Computed values

Formula & Symmetry & System & Functional & Remark & Result \\
\hline
ZrC & Fm-3m, No. 225 & magnesium on the zirconium site, chemical potentials bounded by the elemental phases or spontaneous vacancy formation, competing compounds not considered & PBEsol on r2SCAN geometries & not checked against measurements & solution energy of Mg under Zr-rich conditions, relative to bulk Mg 3.79 eV; solution energy of Mg under C-rich conditions, relative to bulk Mg 2.82 eV \\
Ti5Si3 & P63/mcm & Ir on Si's site & RPBE on r2SCAN geometries & not checked against measurements & defect formation energy of dissolved Ir, chemical potentials fixed by bulk Ir and bulk Si 0.74 eV \\
amorphous MgAl2O4 & - & one H2 molecule, at one cell's lowest site, centred 2.65 Å from the nearest atom of the undisturbed glass, closest contact H to O 2.46 Å & PBE0-D3(BJ) on r2SCAN+rVV10 geometries & not checked against measurements; a learned potential made the glass & gas insertion energy E$_{ins}$ (w.r.t. the free gas, negative for binding) -0.08 eV \\
NbN & P-6m2, No. 187 & interstitial platinum atom & PBEsol on r2SCAN geometries & not checked against measurements; it pushes an atom of N off its site & heat of solution of Pt from bulk platinum 11.47 eV \\
WSi$_{2}$ & I4/mmm, No. 139 & Cl bound to the Si vacancy, Cl with 5 W and 5 Si neighbors, incl. vacancy formation, μ_Cl from HCl with H$_{2}$ released, μ_Si from pure Si & PBEsol on rescaled r2SCAN geometries & not checked against measurements; vacancy energies converge slowly with the cell's size in this crystal & dissolution energy neglecting zero-point vibrations 4.67 eV; dissolution energy with r2SCAN zero-point correction 4.66 eV \\
AuAl2 & Fm-3m & interstitial S, most stable site, S takes a site of Au and pushes that atom out, S next to 4 Al, host Au displaced off the lattice sites, S taken from H2S with release of H2 & PBEsol on rescaled r2SCAN geometries & not checked against measurements; the lowest interstitial has a host atom off its site, which may take a high barrier to reach; in the undisturbed crystal it would dissolve less, bind to vacancies more strongly and perhaps move faster & dissolution energy neglecting zero-point vibrations 1.83 eV; dissolution energy with r2SCAN zero-point correction 1.73 eV \\
IrSi & Pnma, No. 62 & zirconium on the iridium site, chemical potentials bounded by the elemental phases or spontaneous vacancy formation, competing compounds not considered & RPBE on r2SCAN geometries & not checked against measurements; may not be converged with the cell's size & solution energy of Zr under Ir-rich conditions, relative to bulk Zr 0.41 eV; solution energy of Zr under Si-rich conditions, relative to bulk Zr -0.92 eV \\
TaSi$_{2}$ & P6$_{2}$22, No. 180 & interstitial boron atom, B in its ground-state site, adjacent to 4 Si and 4 Ta, alpha-rhombohedral boron as the reference state & r2SCAN+rVV10 on rescaled r2SCAN geometries & not checked against measurements & dissolution energy neglecting zero-point vibrations 1.59 eV \\